Computed values

Zn2ScSbO6 in R3 by r2SCAN => rms displacement at 298 K (O, c) 0.084 Å, rms displacement at 298 K (O, perpendicular to c) 0.074 Å
BeZnGe2As4 in I-42m by r2SCAN => rms displacement at 298 K (Be, c) 0.095 Å, rms displacement at 298 K (Be, perpendicular to c) 0.095 Å, rms displacement at 298 K (Zn, c) 0.099 Å, rms displacement at 298 K (Zn, perpendicular to c) 0.096 Å, rms displacement at 298 K (Ge, c) 0.084 Å, rms displacement at 298 K (Ge, perpendicular to c) 0.082 Å